{"formula": "ordered Cd0.75Zn0.25S", "sg": "Cc", "case": "neutral hydrogen at an interstitial site, 32-atom cell, chemical potentials of the pure elements", "xc": "DFT-HSE06", "remark": "doubtful: it includes the strain energy of another functional's geometry", "formation energy [eV]": 2.42}
{"formula": "BaScAuTe3", "sg": "Cmcm", "xc": "optPBE-vdW", "formation energy [eV per atom]": -1.16}
{"formula": "Zr3Mn2Zn", "sg": "P4/mmm", "xc": "PBEsol+DMFT", "largest lasting moment of a d shell in the paramagnet [μB]": 0.522, "largest instantaneous moment of a d shell [μB]": 1.923, "mass enhancement of the quasiparticles": 1.361}
{"formula": "fluorite-type PtSn2", "case": "platinum-site iridium, substitution level 1/8", "xc": "DFT-HSE06", "remark": "doubtful: it includes the strain energy of another functional's geometry", "substitution energy [eV]": 0.24}
{"formula": "Si4C3Sn", "sg": "Cm", "xc": "DFT-r2SCAN", "density of states within about 0.4 eV of the Fermi level [states/eV per atom]": 0.107}
{"formula": "MgLu3Rh3ZnCu", "sg": "Pm", "xc": "BEEF-vdW", "remark": "doubtful: it includes the strain energy of another functional's geometry", "energy of mixing from MgLu3Rh3Zn2 and MgLu3Rh3Cu2 in the Amm2 structure [meV/atom]": -4.873}
{"formula": "ordered ZnSe0.5Te0.5", "sg": "I-42d", "case": "(1 1 0) face, 14.5-Å-thick slab", "xc": "N12-SX", "ionization potential [eV]": 5.77}
{"formula": "HfO2", "sg": "Pca21", "case": "(1 1 0) face, 7.2-Å-thick slab", "xc": "HLE16", "electron affinity [eV]": 3.20, "measured": "HfO2 (phase not stated): electron affinity = 2.7 eV"}
{"formula": "Ni7Au2", "sg": "P-31m", "case": "Cu substituting for Ni (next to 6 Au and 6 Ni), 1 in 21", "xc": "DFT-PBEsol", "substitution energy [eV]": -0.11}
{"formula": "CuP4", "sg": "P21/c", "case": "(0 1 0) face, 7.3-Å-thick slab", "xc": "r²SCAN+D3(BJ)-ATM", "surface energy [J/m²]": 0.84}
{"formula": "FrYS2", "sg": "R-3m", "xc": "DFT-HSE06", "calculated band gap [eV]": 3.04}
{"formula": "MnNiGe", "sg": "Pnma", "xc": "PBEsol+DMFT", "calculated band gap [eV]": 0.00}
{"formula": "Ag2SnS2Se", "sg": "Cmc21", "xc": "PBE0", "calculated band gap [eV]": 1.67}
{"formula": "LiCuAg2Cl4", "sg": "I-42m", "xc": "PBEsol+U", "hole mass (harmonic mean over directions) [m_e]": 1.463}
{"formula": "Ag2ZnSiTe4", "sg": "I-42m", "xc": "DFT-r2SCAN", "calculated widest gap near the Fermi level [eV]": 0.486, "calculated gap between filled and empty levels [eV]": 0.486}
{"formula": "marcasite-type RuN2", "case": "ruthenium-site zinc, substitution level 1/8", "xc": "DFT-r2SCAN", "density of states within about 0.4 eV of the Fermi level [states/eV per atom]": 0.357}